Computed values

| Crystal | System | Functional | Remark | Result |
|---|---|---|---|---|
| amorphous In-Ga-Zn-O (In:Ga:Zn = 4:1:1) | O atom (bonded to 1 In and 2 Zn; 2.61 Å from the defect) at an O vacancy holding one H (charge -1; as H on metal; the missing O was bonded to 2 In, 1 Ga and 1 Zn; nearest metals In at 1.7 Å, Ga at 1.8 Å, Zn at 2.3 Å, In at 2.5 Å and Zn at 3.8 Å) | DFT (r2SCAN) | such values missed their lab check; a learned potential made the glass; metals trap two of the electrons, and in HSE06 such forms are almost never as stable as charge +1 | ¹⁷O C_Q 4.45 MHz; asymmetry parameter η of the electric field gradient tensor 0.47 |
| amorphous In-Ga-Zn-O (In:Ga:Zn = 1:3:6) | O atom (bonded to 1 Ga and 3 Zn at 1.86 to 2.08 Å), quenched, defect-free, sample ID 6 | r²SCAN with semicore states | such values missed their lab check; a learned potential made the glass | ¹⁷O C_Q -3.13 MHz |
| Ga-Zn-O in the amorphous phase (Ga:Zn at. ratio 1:1) | O atom (bonded to 3 Ga at 1.83 to 2.03 Å), quenched, defect-free, sample ID 3 | r²SCAN with semicore states | such values missed their lab check; a learned potential made the glass | ¹⁷O C_Q 5.07 MHz |
| amorphous In-Zn oxide (In:Zn = 2:1) | O atom (bonded to 4 In; 3.77 Å from the defect) at an O vacancy holding one H (charge +1; as H on metal; the missing O was bonded to 1 In and 2 Zn; nearest metals Zn at 1.9 Å, In at 1.9 Å, Zn at 2.4 Å, In at 3.4 Å and In at 3.5 Å) | HSE06 on r²SCAN geometries | such values missed their lab check; a learned potential made the glass | ¹⁷O C_Q -2.74 MHz |
| amorphous In-Ga-Zn-O (In:Ga:Zn = 2:3:1) | O atom (bonded to 2 Ga and 1 Zn at 1.82 to 1.94 Å), quenched, defect-free, sample ID 3 | r²SCAN with semicore states | such values missed their lab check; a learned potential made the glass; the sign means little, as η is near 1 | ¹⁷O C_Q -4.44 MHz |
| In-Zn-O in the amorphous phase (In:Zn at. ratio 1:1) | O atom (bonded to 2 In and 2 Zn; 2.96 Å from the defect) at an O vacancy holding one H (charge +1; as H on metal; the missing O was bonded to 2 In and 2 Zn; nearest metals Zn at 1.9 Å, In at 2.1 Å, In at 2.2 Å, Zn at 2.3 Å and Zn at 3.0 Å) | HSE06 on r²SCAN geometries | such values missed their lab check; a learned potential made the glass; the sign means little, as η is near 1 | ¹⁷O C_Q 3.53 MHz |
| InGaZnO4 (amorphous, quench rate = 3 K/ps) | O atom (bonded to 1 In, 1 Ga and 2 Zn; 3.52 Å from the defect) at interstitial H (charge -1; as a hydroxyl; nearest metals Ga at 2.4 Å, Zn at 2.4 Å, In at 2.5 Å, In at 2.8 Å and Ga at 3.3 Å) | HSE06 on r²SCAN geometries | such values missed their lab check; a learned potential made the glass; it may ionize in a larger cell; metals trap two of the electrons, and in HSE06 such forms are almost never as stable as charge +1; includes a lasting rearrangement of the glass | ¹⁷O C_Q -3.10 MHz |
| Ga-Zn-O in the amorphous phase (Ga:Zn at. ratio 2:1) | O atom (bonded to 2 Ga; to 2 Ga and 1 Zn without the defect; 1.60 Å from the defect) at interstitial H (charge +1; as a hydroxyl; nearest metals Ga at 2.3 Å, Ga at 2.5 Å, Ga at 2.5 Å, Ga at 2.7 Å and Zn at 2.8 Å) | LAK on r²SCAN geometries | such values missed their lab check; a learned potential made the glass; includes a lasting rearrangement of the glass; the sign means little, as η is near 1 | ¹⁷O C_Q 3.46 MHz |